Computed values

## clean (111) surface of copper, Al atom (in C3H11AlN; bonded to 2 H and N, and to 3 Cu of the surface) of reacted AlH3(NMe3) (split into C3H11AlN (on Cu) and H (on Cu)), coverage = 1.14/nm2
r2SCAN ΔSCF on r2SCAN+rVV10 geometries results
remark: its lab check passed, but had no case like this; its calibration, in a metal, may not carry over; other products may be lower
core-level Al 2p3/2 binding energy (from the Fermi level, calibrated to one measured line): 72.98 eV

## Ti diffusing along the (10-11)[1-210] STGB of hcp Ru
RPBE results
remark: the same calculation in r2SCAN missed its lab check
migration barrier of the pair of substitutional Ti and a vacancy on Ru sites (along [1-210]): 1.66 eV
migration barrier of the pair of substitutional Ti and a vacancy on Ru sites (along [10-1-2]): 2.31 eV

## clean In0.5Ga0.5As(110) slab, surface As atom (bonded to 2 Ga and In; 0.2 Å below the surface's top heavy atom; one of 3 alike)
PBEsol ΔSCF on r2SCAN+rVV10 geometries results
remark: its lab check passed, but had no case like this; the alloy is an ordered stand-in; its calibration, in a metal, may not carry over
core-level As 3d5/2 binding energy (from the vacuum level, calibrated to one measured line): 45.40 eV

## amorphous In-Ga-Zn oxide (In:Ga:Zn = 1:3:2), Zn atom (bonded to 4 O; 3.65 Å from the defect) at an O vacancy holding one H (charge -1; as H on metal; the missing O was bonded to 3 Ga; nearest metals Ga at 1.6 Å, Ga at 1.8 Å, Ga at 2.1 Å, Ga at 3.4 Å and Ga at 3.6 Å)
r2SCAN meta-GGA results
remark: not checked against measurements; a learned potential made the glass; metals trap two of the electrons, and in HSE06 such forms are almost never as stable as charge +1; without the cell's charged background, about 0.2 eV higher per unit of positive charge; with the core hole its sign may differ
initial-state Zn 1s binding-energy shift (relative to its element's mean in the defect-free film): 0.03 eV
initial-state Zn 1s binding-energy shift (relative to the same atom without the defect): 0.03 eV

## gaseous BCl2(NEtMe), name: dichloro(ethylmethylamino)borane
binary-encounter-Bethe (BEB) theory on Hartree-Fock orbitals with an ωB97M-V threshold results
remark: not checked against measurements
peak total electron-impact ionization cross section: 17.4 Å²
electron energy at the peak of the ionization cross section: 76 eV

## the sublimation 2 CdCl2(s) → Cd2Cl4(g), layered structure, space group R-3m, 1 formula unit per primitive cell
r2SCAN+rVV10//rev-vdW-DF2 results
remark: the same calculation in rev-vdW-DF2 missed its lab check on differences between like compounds
static sublimation energy (no vibrations): 290.3 kJ/mol
sublimation enthalpy at 298 K: 285.5 kJ/mol

## aqueous cleavage of the Ge-F bond of [GeF5-F]²⁻ by water, 3 further explicit waters, in pure water, dissociative path
LC-ωPBE-D3(BJ)/SMD//B3LYP-D4 results
remark: this method missed its lab check; the change with temperature is unreliable; continuum solvation is poor at so high a charge
log10 of the Eyring rate per bond in s⁻¹ (80 °C, in pure water): -2.5
log10 of the Eyring rate per bond in s⁻¹ (160 °C, in pure water): -1.0

## Wulff-shaped particle of brookite (Pbca) TiO2, bare, from bulk and surface energies alone
one-shot HSE06 on r2SCAN+rVV10 orbitals and geometries results
remark: the same calculation in r2SCAN+rVV10 missed its lab check; probably wrong, as the bulk phases come out in the wrong order
equivalent sphere diameter above which it is more stable than the rutile (P42/mnm) phase (at that phase's density): 3.7 nm

## bare molybdenum(110), reaction [C5H4N]* + Hf(NMe2)4 → NMe2* + [C5H4N]Hf(NMe2)3* (Hf(NMe2)4 = tetrakis(dimethylamido)hafnium) at a full inhibitor layer of pyridine (bound by pyridine → C5H4N* + ½ H2; 4.6 per nm²), less one molecule per cell,, 1.54 nm² surface unit cell, gas-phase pressure of 10 Pa
transition-state theory on rev-vdW-DF2//r2SCAN+rVV10 results
remark: not checked against measurements; from a constrained structure, not a true saddle; with estimated vibrations
log10 of the rate constant of the reaction from the adsorbed state in s⁻¹ (250 °C): -4.0

## amorphous SiO2 with 4.1 OH groups/nm², Cl atom (bonded to Hf; accepting an H bond from O; one of 4 alike) of intact adsorbed HfCl4, coverage = 0.69/nm2
r2SCAN on r2SCAN+rVV10 geometries results
remark: one small patch, and a learned potential made the glass; the surface is metastable, as it has a lower form
Bader charge of Cl (ground state): -0.66 e
Bader charge of Cl (with the core hole, counting its charge): 0.06 e
adsorbate's gain of Bader electrons with the core hole (which overstates the charge transfer): 0.11
range of the initial-state Cl 2p3/2 shifts over the like atoms (highest less lowest): 0.15 eV

## gas-phase reaction TaCl5(PMe3) → TaCl5 + PMe3
ωB97M(2)//PBE0-D3(BJ) results
remark: not checked against measurements
bond dissociation enthalpy at 298 K: 137.4 kJ/mol

## clean CoSi2(111) surface with Si–Co–Si trilayer termination, surface Si atom (bonded to 3 Co and 3 Si, and to N of the adsorbate; 0.1 Å below the adsorbate-free surface's top heavy atom) beside intact adsorbed NH2, coverage = 0.91/nm2
RPBE ΔSCF on r2SCAN+rVV10 geometries results
remark: its lab check passed, but had no case like this
core-level Si 2p3/2 binding energy (from the Fermi level, calibrated to one measured line): 99.55 eV
core-level Si 2p3/2 binding-energy shift (relative to the substrate's own line): 0.05 eV

## low-density non-crystalline InGaZnO4 (mass density 5.53 g/cm³), O atom (bonded to 3 In and 1 Zn; 2.80 Å from the defect) at interstitial H (charge -1; as H on metal; nearest metals Zn at 1.6 Å, Zn at 1.7 Å, Zn at 2.9 Å, Zn at 3.1 Å and In at 3.3 Å)
r2SCAN meta-GGA results
remark: such values missed their lab check; a learned potential made the glass; usually not the lowest form at this charge
quadrupole coupling C_Q of ¹⁷O: 1.89 MHz
field-gradient asymmetry η: 0.77

## single Pt adatom on Pt(110)-(1×2), with missing rows
transition-state theory on PBEsol with r2SCAN+rVV10's prefactor results
remark: the same calculation in r2SCAN+rVV10 missed its lab check on barriers
rate per path of hopping in the second easiest direction (25 °C): 1.6e-15 s⁻¹
rate per path of hopping in the second easiest direction (100 °C): 4.6e-10 s⁻¹
rate per path of hopping in the second easiest direction (250 °C): 0.00080 s⁻¹
rate per path of hopping in the second easiest direction (400 °C): 2.3 s⁻¹

## amorphous Al2O3 with 7.2 OH/nm², reaction [C3H4F3S]* + MoCl5 → Cl* + [C3H4F3S]MoCl4 at a full inhibitor layer of CF3C2H4SH (bound by CF3C2H4SH + OH* → C3H4SF3* + H2O; 2.7 per nm²), 1.11 nm² surface unit cell, gas-phase pressure of 10 Pa
transition-state theory on optB88-vdW//r2SCAN+rVV10 results
remark: not checked against measurements; no saddle was found; one patch of a glass that a learned potential made; the products lie above the transition state; the slab has a lower form; with estimated vibrations
log10 of the reaction probability per collision (400 °C): 0.0

## O-deficient, Y-doped monoclinic Hf0.5Zr0.5O2 (P21/c), 12.5% of cation sites holding Y and 3.12% of O sites empty for charge neutrality, no applied stress, one SQS realization with cell contents Hf14Zr14Y4O62
DFT-LDA results
remark: not checked against measurements
mean optical permittivity: 4.97